Formula & Case & Functional & Entropy of the singlet transition state relative to the separated reactants at 298 K and 1 bar [J/(mol K)] & ZPE contribution to ΔH‡ relative to the separated reactants on the singlet surface [kJ/mol] \\
\hline
the gas-phase protolysis HfCl4 + (CH3)3CNH2 → Hf((CH3)3CNH)Cl3 + HCl & - & ωB97X-D3(BJ) & -161.4 & -8.7 \\
gas-phase protolysis Ta(N(CH3)2)5 + CH3CH(CH3)OH → Ta(CH3CH(CH3)O)(N(CH3)2)4 + HN(CH3)2 & - & ωB97X-D3(BJ) & -219.3 & 2.4 \\
gas-phase oxygen transfer Pt(acac)2 + N2O → PtO(acac)2 + N2 & acac: acetylacetonate & ωB97X-D3(BJ) & -114.6 & -8.8 \\
gas-phase protolysis Pt(CH3)2CpF + HF → Pt(CH3)CpF2 + CH4 & - & ωB97X-D3(BJ) & -138.3 & -2.6 \\